| Compound | Symmetry | Method | Volume per atom [Å^3/atom] |
|---|---|---|---|
| Ba2SrGe6 | Immm | PBEsol | 29 |